First-principles data

When an O atom (bonded to 2 In, 1 Ga and 1 Zn; 2.50 Å from the defect) at an O vacancy (charge +2; the missing O was bonded to 1 In, 1 Ga and 2 Zn; nearest metals Zn at 2.0 Å, Ga at 2.1 Å, Zn at 2.1 Å, In at 2.9 Å and Zn at 3.1 Å) in low-density amorphous InGaZnO4 (4.75 g/cm³) is calculated with r2SCAN (remark: not checked against measurements; a learned potential made the glass; without the cell's charged background, about 0.2 eV higher per unit of positive charge; with the core hole its sign may differ), the ΔEB(O 1s, initial state) with respect to the pristine-film O average is 1.01 eV and the defect-induced initial-state shift in the O 1s binding energy of the same atom is 0.44 eV.